DFT results

[PBEsol] orthorhombic TiNb₅Co₁₆Al₂ (space group Fmmm, #69): average volume per atom = 11.8 A^3/atom
[r2SCAN] monoclinic ZrTi₃Co₄Ge₄ (space group Pm, #6): average volume per atom = 14.0 A^3/atom
[optB88-vdW] cubic lutetium trifluoride (space group Pm3̄m, #221): average volume per atom = 19.7 A^3/atom
[PET-MAD-S 1.6 (machine-learned potential)] orthorhombic SiGe (space group Fmmm, #69): average volume per atom = 22.6 A^3/atom
[r2SCAN] tetragonal Ni₂AgAl₃ (space group P4/mmm, #123): average volume per atom = 13.2 A^3/atom
[PET-OMat-S (machine-learned potential)] orthorhombic CdHg₂Se₂Te (space group Cmc2₁, #36): average volume per atom = 32.5 A^3/atom
[r2SCAN] hexagonal NbCu₂ (space group P6₃/mmc, #194): average volume per atom = 13.5 A^3/atom
[r2SCAN] tetragonal Ca₃ZnIn₄N₄ (space group I4mm, #107): average volume per atom = 17.6 A^3/atom
[PET-OMAD-S (machine-learned potential)] monoclinic RhAsP (space group P2₁/c, #14): average volume per atom = 16.0 A^3/atom
[PBEsol] orthorhombic Ti₆Ag₅Au₃ (space group Amm2, #38): average volume per atom = 16.4 A^3/atom
[r2SCAN] tetragonal CaPb₄Se₅ (space group I4/m, #87): average volume per atom = 29.0 A^3/atom
[PET-OMat-S (machine-learned potential)] orthorhombic Sr₂Au₂Sb (space group Immm, #71): average volume per atom = 28.4 A^3/atom